Simulation summary

r2SCAN gives a (311)-oriented G-phase Hf$_{6}$Co$_{7}$Al$_{16}$ surface a γ$_{surf}$ of 2.2 J/m². an optimally tuned hybrid (PBE-based, with a spin-orbit correction) predicts that LiSrBS$_{3}$ (space group Pnma) has a calculated energy difference ΔE$_{g}$ between the smallest direct and fundamental band gaps using the optimally tuned (OT) hybrid of 0.05 eV. HSE06 predicts that ordered InSe$_{0.5}$S$_{0.5}$ (space group P3m1) has a calculated band gap of 1.0 eV. r2SCAN predicts that a (103)-oriented ordered W$_{0.4}$Mo$_{0.6}$ surface (space group I4/mmm) has a γ$_{surf}$ of 3.5 J/m². r2SCAN+rVV10 gives a (101)-oriented orthorhombic potassium calcium trichloride surface a γ$_{surf}$ of 0.4 J/m². HSE06 gives disilver sulfide (Ag$_{2}$S) (space group Cmcm) a calculated band gap of 2.1 eV. Experiment gives Ag2S (α, monoclinic) a band gap of 1.0 eV (298 K, approximate value). r2SCAN predicts that YPdCd$_{2}$ (space group Cmcm) has a shear modulus of 30 GPa and a tensile modulus of 80 GPa. r2SCAN predicts that LiWO$_{3}$ (space group R3c) has a crystal density of 7.63 g/cm³, a decomposition energy (negative if stable) of 40 meV per atom, a cohesive energy (E$_{coh}$) of 5.88 eV/atom and an electronic density of states at the Fermi level N(E$_{F}$) of 0.27 per eV per atom.